{"formula": "Ag2BeGeSeTe3", "sg": "P1", "case": "+3% biaxial strain in the (001) plane", "xc": "HSE", "calculated energy band gap [eV]": 1.26}
{"formula": "ordered Mg0.75Zn0.25O", "sg": "P-6m2", "case": "at 3 GPa", "xc": "DFT-LDA", "calculated energy band gap [eV]": 2.58}